Within HISS, an N vacancy near the SiO₂/Si₃N₄ interface (z = 5.0 Å into a-Si₃N₄ (z = 0 at interface 2), bonding neighbors: 3 Si) (remark: one site in one model; the glass itself may hold the carrier; not converged with the cell's size; the same calculation in HSE06 missed its lab check) is found to have a thermodynamic charge-state transition energy (-1/-2) measured from the valence band top of amorphous Si₃N₄ of 4.93 eV. Within r²SCAN, nitrogen vacancy near the a-Al₂O₃/a-Si₃N₄ interface (mixed Al/Si coordination (2 Al, 2 Si), 0.2 Å inside a-Si₃N₄ from interface 2) (remark: one site in one model; a metastable level in HSE06; the same calculation in HSE06 missed its lab check) is found to have a thermodynamic charge-state transition energy (+1/0) measured from the valence band top of amorphous Si₃N₄ of 1.02 eV. an N vacancy near the interface of Si₃N₄ on polar Al₀.₂₅Ga₀.₇₅N surfaces (0.8 Å into Al₀.₂₅Ga₀.₇₅N from interface 2, N-polarity (0001̄) face of Al₀.₂₅Ga₀.₇₅N touching Si₃N₄, 3 bonds to Ga and 1 to Si) was studied in HSE06 (remark: one site in one model; a metastable level; this method missed its lab check), where its thermodynamic charge-state transition energy (+2/+1) measured from the valence band top of amorphous Si₃N₄ equals 0.00 eV and its (+2/+1) charge transition level below the CBM of amorphous Si₃N₄ equals 4.44 eV. Within HSE06, an N vacancy near the interface of Si3N4 on Si(111) (3.6 Å into the amorphous Si3N4 from interface 2, at a site bonded to 3 Si) (remark: one site in one model; one charge is only metastable; the glass itself may hold the carrier; includes a wider rearrangement of the stack; the carrier is trapped on other atoms nearby; its rebonding leaves an atom further out short of a bond; not converged with the cell's size; this method missed its lab check) is found to have a thermodynamic charge-state transition energy (+1/0) measured from the valence band top of amorphous Si₃N₄ of 2.75 eV and a (+1/0) charge transition level below the CBM of amorphous Si₃N₄ of 1.69 eV.